DFT results

| Formula | Case | Theory | Remark | Result |
|---|---|---|---|---|
| a-InGaZnO4 (cooling rate 270 K/ps) | O atom (bonded to 3 Ga; 3.17 Å from the defect) at an O vacancy (charge +2; the missing O was bonded to 2 In and 1 Ga; nearest metals Ga at 1.9 Å, In at 2.4 Å, In at 2.6 Å, Ga at 3.5 Å and Ga at 3.5 Å) | DFT (r2SCAN) | such values missed their lab check; a learned potential made the glass | ¹⁷O NMR quadrupolar coupling parameter C_Q 6.95 MHz; electric field gradient asymmetry parameter 0.35 |
| bare α-quartz SiO2(0001), closed by siloxane bridges | surface Si atom (bonded to 4 O; 0.6 Å below the surface's top heavy atom; one of 14 alike) | HSE06 ΔSCF on r2SCAN+rVV10 geometries | its lab check passed, but had no case like this | Si 2p3/2 XPS binding energy on the vacuum scale with single-line experimental calibration 108.94 eV; Si 2p3/2 core-level shift with respect to the substrate line -0.09 eV |